Simulation summary

## initially bare amorphous HfO2, after adsorbing 5.0 HBr per nm², 1.20 nm² cell
r2SCAN+rVV10 results
remark: a rebuilt layer, which a real surface needn't reach; one patch of a glass that a learned potential made
pre-modification mean Bader charge of surface Hf that becomes bonded to 1 added Br: 2.67 e
Q_Bader (mean, after modification) of surface Hf bonded to 1 added Br: 2.67 e
pre-modification average Hf–O back-bond distance (bonds that remain unbroken) at surface Hf sites that bind 1 added Br: 2.111 Å
mean bond distance from surface Hf carrying 1 added Br to its back-bonded O neighbours, intact bonds, after modification: 2.123 Å

## intralayer N interstitial in free-standing monolayer 2H-MoS2
HSE06 results
remark: the same atoms are lower as another defect; such values missed their lab check
charge-state transition level (1+/0) referenced to the VBM: 0.15 eV
charge-state transition level (1+/0) under the CBM: 2.07 eV
defect level ε(+1/0) with respect to the vacuum level: -6.23 eV
charge-state transition level (0/1-) referenced to the VBM: 1.71 eV
charge-state transition level (0/1-) under the CBM: 0.52 eV
defect level ε(0/-1) with respect to the vacuum level: -4.67 eV

## bare Mo(110) slab, C atom (bonded to 2 H, O and C) of intact adsorbed SiMe3(OEt), surface concentration Γ = 0.89 nm⁻²
RPBE ΔSCF on r2SCAN+rVV10 geometries results
remark: its lab check passed, but had no case like this
C 1s core-level binding energy (CLBE, Fermi-level reference, aligned to one measured peak): 286.52 eV

## oxygen vacancy near the Al2O3/Al0.25Ga0.75N(0001) interface, 0.8 Å into the amorphous Al2O3 from interface 1, the Ga face, (0001), of Al0.25Ga0.75N against Al2O3, total charge 0, reaction: the O vacancy + H2 → 2 H on its cations
r²SCAN results
remark: one path at one site in one model; an end point may not be fully relaxed; the path dips below its end; the products have a lower arrangement; not checked against measurements
FS energy referenced to the separated reactants, neutral site and gas-phase H2: 0.61 eV

## dinickel silicide (Ni2Si) (space group Pnma, No. 62), Ni vacancy defect, Ni (4c), 1NN: Si, 2.29 Å
RPBE + defect scattering theory results
remark: not checked against measurements
direction-averaged residual resistivity per atomic percent in the dilute limit: 9.87 μΩ cm per at.%

## O vacancy near the SiO2/strained-Si0.5Ge0.5(001) interface, strain set by Si, a-SiO2 side, 0.7 Å from interface 2, site with 2 Si nearest neighbors
HSE06 results
remark: one site in one model; shallow levels aren't counted
charge state stable throughout the band gap of Si0.5Ge0.5: 0.00 e

## amorphous InGaZnO4 of low density (4.75 g/cm³), In atom (bonded to 5 O; 3.58 Å from the defect) at an O vacancy holding two H (charge +2; as one H on metal and a hydroxyl; the missing O was bonded to 2 In and 1 Ga; nearest metals Ga at 1.7 Å, In at 2.0 Å, In at 2.3 Å, In at 3.6 Å and Zn at 4.6 Å)
HSE06 on r2SCAN geometries results
remark: such values missed their lab check, which had only other elements; a learned potential made the glass
¹¹⁵In C_Q: 301 MHz

## Nb (space group Im-3m), Zn migration by the vacancy mechanism, path: the lowest for long-range travel, on Nb's site, paired with a vacancy of Nb
PBEsol results
remark: this method makes the host too soft in shear; an unconfirmed saddle; this method missed its lab check
biaxial strain sensitivity of the activation energy for migration, (110) plane, tension positive, signed minimum over orientations: -52 meV/%
highest slope of migration energy vs. tensile biaxial strain in the (110) plane among hop orientations: 30 meV/%
dE_m/dε (uniaxial stress ∥ [100], tensile ε > 0): -7 meV/%

## vacuum-separated ZrO2 (101) slab containing 8 cation planes and constructed from the non-centrosymmetric orthorhombic structure (space group Pca2_1), top and bottom surfaces each with 1 NH replacing oxygen per 37 Å² cell, polar direction c
PBEsol on r2SCAN+rVV10 geometries results
remark: not checked against measurements
bulk energy difference ΔE, parent phase minus monoclinic (P21/c) phase: 52.3 meV per cation

## adsorbed HCp on the (110) surface of RhAl terminated by both aluminum and rhodium
detailed balance with unit sticking on r2SCAN+rVV10//rev-vdW-DF2 results
remark: the same calculation in rev-vdW-DF2 missed its lab check on binding energies
log10(k_des/s⁻¹) at 200 °C: -1.8
log10(k_des/s⁻¹) at 300 °C: 1.6
log10(k_des/s⁻¹) at 400 °C: 4.0

## the gas-phase reaction Mo(CO)6 → Mo(CO)5 + CO
ωB97M-V//PBE0-D3(BJ) results
remark: this method missed its lab check
bond strength as the dissociation enthalpy at T = 298 K: 154.9 kJ/mol
reaction Gibbs energy, ΔrG, at T = 298 K and p = 1 bar: 105 kJ/mol
reaction Gibbs energy, ΔrG, at T = 500 K and p = 1 bar: 70 kJ/mol
reaction Gibbs energy, ΔrG, at T = 700 K and p = 1 bar: 35 kJ/mol

## bare α-Al2O3(0001), surface Al atom (bonded to 3 O, and to F of the adsorbate; 0.4 Å above the adsorbate-free surface's top heavy atom) beside intact adsorbed BF3, coverage 0.73 per nm²
PBEsol ΔSCF on r2SCAN+rVV10 geometries results
remark: its lab check passed, but had no case like this; partly dissociated, with a bond stretched by over 18%
binding energy offset of the aluminum 2p3/2 photoemission peak from the substrate's own peak: 0.63 eV